Computed values

Q: What does r2SCAN meta-GGA give for ZrTa2AlC2 in P6_3/mmc, No. 194?
A: The lattice constant a is 3.164 Å and the lattice constant c is 19.27 Å.

Q: What does DFT (PBEsol) give for Mo replacing In in D019 Ni3In (sublattice concentration 1/6)?
A: The lattice constant a is 5.213 Å, the lattice constant c is 4.173 Å, the mean distance from the doped site to its 12 nearest neighbours is 2.547 Å and the change in volume per atom is -1.779 %.

Q: What does r2SCAN meta-GGA give for BaCu2Al in R-3m, No. 166?
A: The lattice constant a is 4.302 Å, the lattice constant c is 17.20 Å, the density is 5.267 g/cm³, the mean distance to the nearest neighbour is 2.670 Å and the shortest distance between two atoms is 2.502 Å.

Task: estimate the r2SCAN meta-GGA result for Ga replacing In in InSbSnS in R3m, No. 160 (sublattice concentration 1/8).
Answer: lattice constant a 4.781 Å, lattice constant c 18.46 Å, mean distance from the doped site to its 4 nearest neighbours 2.656 Å and change in volume per atom -1.349 %

Q: What does r2SCAN meta-GGA give for Fe replacing Co (site 2 of 2) in Co4Pt5Cu in P4/mmm, No. 123 (12.5% Fe-doped)?
A: The lattice constant a is 2.698 Å, the lattice constant c is 18.45 Å, the mean distance from the doped site to its 12 nearest neighbours is 2.671 Å and the change in volume per atom is 0.479 %.

Task: estimate the r2SCAN meta-GGA result for In2GaAl3Sb6 in Pm, No. 6.
Answer: lattice constant a 7.706 Å, lattice constant b 4.451 Å and lattice constant c 10.90 Å

Q: What does r2SCAN meta-GGA give for Ag replacing Zn in ilmenite-type zinc metasilicate (sublattice concentration 1/8)?
A: The lattice constant a is 4.762 Å, the lattice constant c is 13.97 Å, the mean distance from the doped site to its 3 nearest neighbours is 2.131 Å and the change in volume per atom is 2.060 %.

Task: estimate the DFT (PBEsol) result for V substituting for Ta in TlTaF6 in Fm-3m (1 in 4).
Answer: lattice constant a 9.348 Å, mean distance from the doped site to its 6 nearest neighbours 1.786 Å and change in volume per atom -1.819 %